1. Mo3ReS8 [Pmm2], neutral Re-on-Mo antisite (site 1 of 3), 24-atom cell: PBE+D3(BJ) mean radial shift ⟨Δr⟩ of the defect's first neighbours (negative if inward) -0.009 Å, maximum host-atom displacement 0.081 Å
2. K2O6BrCl [R3m], neutral K vacancy (site 1 of 2), 70-atom cell: DFT-r2SCAN mean radial shift ⟨Δr⟩ of the defect's first neighbours (negative if inward) 0.257 Å, maximum host-atom displacement 0.490 Å
3. GeSi$_3$ [P3m1, no. 156], neutral Ge monovacancy (site 4 of 4), 48 atoms/cell: DFT-r2SCAN mean radial shift ⟨Δr⟩ of the defect's first neighbours (negative if inward) -0.314 Å, maximum host-atom displacement 0.395 Å
4. Al$_5$Cu$_2$Ni$_2$Pt [P3m1, no. 156], neutral Al monovacancy (next to 6 Al, 1 Cu and 4 Ni), 30 atoms/cell: DFT (LDA) mean radial shift ⟨Δr⟩ of the defect's first neighbours (negative if inward) -0.096 Å, maximum host-atom displacement 0.347 Å
5. GeSiS2Se2 [C2], neutral S-on-Se antisite, 30-atom cell: DFT (LDA) mean radial shift ⟨Δr⟩ of the defect's first neighbours (negative if inward) -0.042 Å, maximum host-atom displacement 0.074 Å
6. GaInTe$_2$ [R-3m, no. 166], neutral In monovacancy, 28 atoms/cell: DFT (LDA) mean radial shift ⟨Δr⟩ of the defect's first neighbours (negative if inward) -0.074 Å, maximum host-atom displacement 0.188 Å
7. Ti$_2$CN [Pmm2, no. 25], neutral C-on-N antisite, 32 atoms/cell: DFT-PBE mean radial shift ⟨Δr⟩ of the defect's first neighbours (negative if inward) 0.006 Å, maximum host-atom displacement 0.025 Å
8. TaHfSi$_2$ [R-3m, no. 166], neutral Ta-on-Hf antisite, 28 atoms/cell: DFT-PBEsol mean radial shift ⟨Δr⟩ of the defect's first neighbours (negative if inward) -0.056 Å, maximum host-atom displacement 0.066 Å
9. Sn$_2$Zr$_3$Ca$_3$C$_2$ [P-4m2, no. 115], neutral Sn-on-Zr antisite (site 2 of 2), 30 atoms/cell: DFT-PBEsol mean radial shift ⟨Δr⟩ of the defect's first neighbours (negative if inward) 0.015 Å, maximum host-atom displacement 0.126 Å
10. Mg3Zn4O7 [R3m], neutral Zn vacancy (site 2 of 4), 42-atom cell: DFT-PBE mean radial shift ⟨Δr⟩ of the defect's first neighbours (negative if inward) 0.255 Å, maximum host-atom displacement 0.256 Å
11. InSc$_4$N$_5$ [R-3m, no. 166], neutral N monovacancy (site 2 of 3), 30 atoms/cell: DFT-PBEsol mean radial shift ⟨Δr⟩ of the defect's first neighbours (negative if inward) 0.101 Å, maximum host-atom displacement 0.102 Å
12. PdSeS [P2$_1$2$_1$2$_1$, no. 19], neutral Se-on-S antisite, 24 atoms/cell: DFT-PBEsol mean radial shift ⟨Δr⟩ of the defect's first neighbours (negative if inward) 0.043 Å, maximum host-atom displacement 0.071 Å